Simulation summary

formula & symmetry & case & functional & remark & result \\
\hline
ordered GeS₀.₅Se₀.₅ & R3̄m & - & DFT-PBE & - & Voigt–Reuss–Hill shear modulus 46.03 GPa; VRH Young's modulus 110.2 GPa; C11 118.2 GPa; C12 25.51 GPa; C13 38.64 GPa; C33 103.6 GPa \\
Zr₁₀Al₃Sb₃ & P6̄2m & under biaxial strain of -2.4% in the (0001) plane & DFT-PBE & - & density of states N(E) averaged over approximately EF ± 0.4 eV 0.664 states/eV per atom; E(ε) − E(0) 22.55 meV per atom; ⟨σ∥⟩ (tension positive) -7.204 GPa \\
GeAs₂CSe₅ & P3m1 & - & rev-vdW-DF2 & - & crystal density 5.638 g/cc; average nearest-neighbor distance ⟨dNN⟩ 2.604 Å; cell length a 3.744 Å; c-axis lattice parameter 15.27 Å; average distance from the Se site to its first coordination shell 2.655 Å \\
hcp Mg & - & under biaxial strain of -2.4% in the (112̄0) plane & DFT (LDA) & - & density of states N(E) averaged over approximately EF ± 0.2 eV 0.390 states/eV per atom; ⟨vF⟩ 9.902 10⁵ m/s \\
Mg₂GdYNi₈ & R3m & - & PBE+U & - & largest atomic spin magnetic moment 6.920 μB \\
ZrSe₂ & - & 2D slab, uniaxial strain of +6% in the sheet plane, transverse to the shortest primitive vector, no Poisson relaxation & HSE06@PBE & - & calculated minimum direct band gap 1.830 eV \\
Al₃As₂Sb & I4̄m2 & under biaxial strain of +1% in the (001) plane & DFT (r2SCAN) & - & E(ε) − E(0) 1.631 meV per atom; ⟨σ∥⟩ (tension positive) 1.036 GPa \\
MoS3 & - & sheet, -0.5% biaxial strain in its plane & DFT-PBEsol & doubtful: the cell may not be fully relaxed & E(ε) − E(0) 0.355 meV per atom; average in-plane stress σ2D (+ tensile, − compressive) -0.149 N/m \\